crystal  system  functional  remark  q_Bader of the reacting O atom at the transition state [e]  q_Bader of the reacting Ru atom at the transition state [e]
methylated amorphous SiO2 (a model of SiOCH), with 2.8 Si-CH3 and 1.4 OH per nm², carrying the product of O-H* + Ru(C6H6)(chd) → O-Ru(C6H6)(chd·H)*  reaction Ru(C6H6)(chd·H)* + H2 → RuH(C6H6)(chd·H)* + H* (with that H on an atom that held the fragment), 1.45 nm² cell  r²SCAN+rVV10  one patch of a glass that a learned potential made; the slab may have a lower form  -1.57  0.88